According to r²SCAN, manganese at the Σ13 (320) symmetric tilt boundary about the [001] axis in fcc copper (sitting substitutionally on Cu positions, solute excess counted as 4.34 solute atoms per nm²) has a shortest Mn-Cu distance of 2.68 Å, a Bader charge of the Mn solute of 0.78 e, an expansion normal to the boundary, relative to the clean one of 0.13 Å and a magnetic moment of the Mn solute of 4.13 μB.
At the r²SCAN level, Mn substituting for Al at the (101)[010] symmetric tilt grain boundary in θ-CuAl2 (solute concentration per unit boundary area: 4.34 nm⁻²) (remark: a lower structure of the clean boundary exists) shows a shortest Mn-Cu distance of 2.68 Å, a shortest Mn-Al distance of 2.83 Å, a Bader charge of the Mn solute of 0.42 e, an expansion normal to the boundary, relative to the clean one of 0.01 Å and a magnetic moment of the Mn solute of 3.92 μB.